Calculated properties

When a sheet of GeSSe is calculated with DFT (LDA), the average two-dimensional elastic modulus E2D is 54.95 N/m. When Mn6Co2CN (P4/mmm, tetragonal) (lattice parameters set to Mn6Hg2CN values) is calculated with revPBE, the DOS near EF (about ±0.2 eV) is 0.893 states/eV per atom, the DOS spin polarization near EF is -11.55 % and the max. atomic spin moment ms is 3.245 μB. We ran DFT-PBEsol on CaPbPBr (Pmm2, orthorhombic) and found that its E_f is -0.77 eV per atom. We ran DFT-r2SCAN on InGaAl2P4 (P-4m2) and found that its bulk modulus is 84 GPa.